Computed values

With rev-vdW-DF2, we obtain for N2H4 adsorbed on Rh(111) precovered with 1.3 hfac per nm² (1.57 nm² cell, hfac: hexafluoroacetylacetonate) a q_ads (Bader) of 0.38 e, a work function change upon adsorption, ΔΦ of -0.65 eV and a largest harmonic frequency of the adsorbed species of 3400 cm^-1.
Calculations on CH₃* on N(CH₃)₂-precovered Si-terminated t-WSi₂(112) (4.0 N(CH₃)₂ per nm²) (simulation cell of 1.24 nm² in the surface plane) with rev-vdW-DF2 yield a q_ads (Bader) of -0.65 e, a work function change upon adsorption, ΔΦ of -0.02 eV and a largest harmonic frequency of the adsorbed species of 3042 cm^-1.